{"formula": "(001) ReSeTe surface", "sg": "#216", "case": "15.3 Å film", "xc": "HISS+SOC", "remark": "doubtful: it includes the strain energy of another functional's geometry", "surface energy [J m⁻²]": 0.65}
{"formula": "(100) Rb₂PdN₂O₄Cl₂ surface", "sg": "#64", "case": "7.6 Å film", "xc": "GGA-PBEsol", "surface energy [J m⁻²]": 0.12}
{"formula": "(100) In₄AlP₄Sb surface", "sg": "#44", "case": "8.4 Å film", "xc": "HSE", "surface energy [J m⁻²]": 0.61}
{"formula": "(100) TaRh₂ surface", "sg": "#65", "case": "5.8 Å film", "xc": "BEEF-vdW", "remark": "doubtful: it includes the strain energy of another functional's geometry", "surface energy [J m⁻²]": 2.59}
{"formula": "(110) TaRh₂Al surface", "sg": "#123", "case": "10.2 Å film", "xc": "r2SCAN+SOC", "surface energy [J m⁻²]": 2.54}
{"formula": "(001) YZn₂Ge₂ surface", "sg": "#63", "case": "7.9 Å film", "xc": "HSE", "remark": "doubtful: it includes the strain energy of another functional's geometry", "surface energy [J m⁻²]": 1.08}
{"formula": "(112̄0) IrO₃ surface", "sg": "#167", "case": "4.8 Å film", "xc": "r2SCAN+D3(BJ)-ATM", "surface energy [J m⁻²]": 1.30}
{"formula": "(100) NiCu₅ surface", "sg": "#12", "case": "15.0 Å film", "xc": "r²SCAN", "surface energy [J m⁻²]": 1.82}
{"formula": "(100) Co₂PtNi₈ surface", "sg": "#12", "case": "6.1 Å film", "xc": "GGA-PBEsol", "surface energy [J m⁻²]": 3.00}
{"formula": "(110) Cu₂HgGeSe₂Te₂ surface", "sg": "#42", "case": "6.0 Å film", "xc": "SevenNet-l3i5 (machine-learned potential)", "surface energy [J m⁻²]": 0.33}
{"formula": "(010) CaPtAl surface", "sg": "#57", "case": "15.1 Å film", "xc": "r²SCAN", "surface energy [J m⁻²]": 1.37}
{"formula": "(101) CsCuF₃ surface", "sg": "#127", "case": "6.7 Å film", "xc": "r2SCAN+D3(BJ)", "remark": "doubtful: it includes the strain energy of another functional's geometry", "surface energy [J m⁻²]": 0.45}
{"formula": "(001) BaMg₂Au surface", "sg": "#63", "case": "16.8 Å film", "xc": "GGA-PBEsol", "surface energy [J m⁻²]": 0.73}
{"formula": "(110) Sc₅Pd₄Al surface", "sg": "#123", "case": "9.3 Å film", "xc": "GGA-PBEsol", "surface energy [J m⁻²]": 1.35}
{"formula": "Pd5Te", "sg": "C2/m", "case": "(010) surface, 11.9 Å film", "xc": "PET-OMat-S (machine-learned potential)", "surface energy [J m⁻²]": 1.32}
{"formula": "Na2ZnPH", "sg": "P21/m", "case": "(100) surface, 6.0 Å film", "xc": "GGA-PBEsol", "surface energy [J m⁻²]": 0.29}
{"formula": "(101) CaCu₈As₄ surface", "sg": "#87", "case": "7.1 Å film", "xc": "GGA-PBEsol", "surface energy [J m⁻²]": 0.93}
{"formula": "Y3ScC2Se2", "sg": "P3m1", "case": "(11-20) surface, 3.7 Å film", "xc": "HISS", "remark": "doubtful: it includes the strain energy of another functional's geometry", "surface energy [J m⁻²]": 1.03}
{"formula": "(100) Ti₃Ru₄Al surface", "sg": "#139", "case": "4.3 Å film", "xc": "PET-OMAD-S (machine-learned potential)", "surface energy [J m⁻²]": 2.51}
{"formula": "KPbP", "sg": "P63mc", "case": "(11-20) surface, 4.1 Å film", "xc": "r2SCAN+SOC", "remark": "doubtful: it includes the strain energy of another functional's geometry", "surface energy [J m⁻²]": 0.36}
{"formula": "(110) Lu₂Ge₂O₇ surface", "sg": "#12", "case": "10.7 Å film", "xc": "vdW-DF2", "remark": "doubtful: it includes the strain energy of another functional's geometry", "surface energy [J m⁻²]": 0.92}
{"formula": "InGaTe3", "sg": "Cc", "case": "(010) surface, 12.8 Å film", "xc": "r²SCAN", "surface energy [J m⁻²]": 0.28}
{"formula": "(100) Mg₂LaInSi surface", "sg": "#107", "case": "8.8 Å film", "xc": "mBEEF", "remark": "doubtful: it includes the strain energy of another functional's geometry", "surface energy [J m⁻²]": 1.01}
{"formula": "(001) Ca₅Se₄Te surface", "sg": "#87", "case": "6.0 Å film", "xc": "HSE", "surface energy [J m⁻²]": 0.34}